Simulation summary

When Ca2LaGa6 (P6/mmm) is calculated with r2SCAN meta-GGA, the modulus of rigidity is 46.1 GPa, the modulus of elasticity in tension is 110 GPa, the negative ratio of transverse to axial strain is 0.19, the volumetric mass density is 5.05 g/cm3, the bulk modulus B is 57.2 GPa and the universal anisotropy index (5G_V/G$_{R}$ + K$_{V}$/K$_{R}$ − 6) is 0.38.

We ran r2SCAN meta-GGA on Cs1 Mo2 O8 Rh1 (C2/m) and found that its enthalpy of formation is -1.93 eV per atom.

When Co1 Si2 Th2 (C2/m) is calculated with r2SCAN meta-GGA, the enthalpy of formation is -0.68 eV per atom.

We ran GW (G0W0 from r2SCAN) on Al4 O7 Sr1 (C2/c) and found that its computed minimum direct energy gap is 6.96 eV, its VBM quasiparticle weight Z is 0.80, its Z$_{CBM}$ is 0.87, its computed SOC-corrected band gap is 6.96 eV and its computed smallest same-k valence-to-conduction gap with SOC is 6.96 eV. Experiment gives Al4 O7 Sr1 (C2/c) an optical gap of 5.11 eV (powder, doped with 15% Dy3+, combustion synthesis, UV absorption).

When H6 Ir1 Na1 Sr1 (F$\bar{4}$3m) is calculated with r2SCAN meta-GGA, the computed smallest same-k valence-to-conduction gap with SOC is 3.47 eV.

When Ba3 Bi2 Pd4 (C2/m) is calculated with r2SCAN+rVV10, the spectral reflectance R(λ) at 450 nm is 40 %, the spectral reflectance R(λ) at 550 nm is 43 %, the spectral reflectance R(λ) at 633 nm is 44 % and the spectral reflectance R(λ) at 650 nm is 44 %.

When CaNi5P2 (Immm) is calculated with r2SCAN meta-GGA, the stiffness matrix element C$_{11}$ is 226 GPa, the stiffness matrix element C$_{12}$ is 96.5 GPa, the stiffness matrix element C$_{13}$ is 105 GPa, the stiffness matrix element C$_{22}$ is 324 GPa, the stiffness matrix element C$_{23}$ is 75.7 GPa and the stiffness matrix element C$_{33}$ is 231 GPa.

When K2CoPt2O6 (C2/m) is calculated with HSE06 hybrid DFT, the computed minimum direct energy gap is 3.28 eV and the computed SOC-corrected band gap is 3.14 eV.

We ran r2SCAN meta-GGA on Mg1 O6 Rh1 Te1 (P$\bar{3}$1c) and found that its modulus of rigidity is 68.7 GPa, its modulus of elasticity in tension is 177 GPa, its negative ratio of transverse to axial strain is 0.28, its volumetric mass density is 5.80 g/cm3, its bulk modulus B is 126 GPa and its universal anisotropy index (5G_V/G$_{R}$ + K$_{V}$/K$_{R}$ − 6) is 0.43.

We ran r2SCAN+rVV10 on Ce1 Rb2 S4 U1 (P2/m) and found that its energy above the convex hull is 0.0 meV/atom, its cohesive energy E$_{c}$ is 4.98 eV per atom, its volumetric mass density is 4.83 g/cm3 and its formation energy E$_{f}$ calculated with spin–orbit coupling (SOC) is -1.930 eV per atom.

When Au2 Cu2 Zn1 (C2/m) is calculated with r2SCAN meta-GGA, the ⟨ε$_{2}$^inter⟩ (800–2500 nm) is 19.

We ran r2SCAN meta-GGA on C2 Ga2 Nb3 Ti1 (P3m1) and found that its shortest Ti–C distance is 2.11 Å, its shortest Nb–C distance is 2.18 Å, its shortest Ti–Ga distance is 2.80 Å and its shortest Nb–Ga distance is 2.83 Å.